{"compound": "LaF3(0001)", "system": "ligand transfer F* + SnCl4 → Cl* + SnFCl3, which hands Cl to a top La atom (originally bonded to 9 F), 1.33 nm² surface cell", "method": "r2SCAN+rVV10", "length of the Cl–La bond formed in the reaction, in the product geometry [Å]": 2.92}